Simulation summary

crystal; symmetry; case; theory; atomic magnetic moment of magnesium [μ_B]; trace of the relaxation volume tensor [Å3]; shortest magnesium-titanium distance [Å]; shortest magnesium-aluminum distance [Å]
AlTi2N; P63/mmc, #194; one extra Mg atom, Al-site kick-out, with the displaced Al kept in the cell; DFT (r2SCAN); 0; 16.9; 2.83; 2.96